According to HSE, the (Cd_Ga–Zn_Ga) defect complex in GaN (charge -1, spin 1/2, about C1 symmetry, nucleus: Ga with 4 N at 1.92 to 1.95 Å, 1.92 Å from the atom with the most spin) (remark: the isotropic part lacks core polarization) has an A_iso(⁶⁹Ga) of -85.0 MHz and a ⁶⁹Ga anisotropic hyperfine parameter b (A∥ = a + 2b) of -1.87 MHz.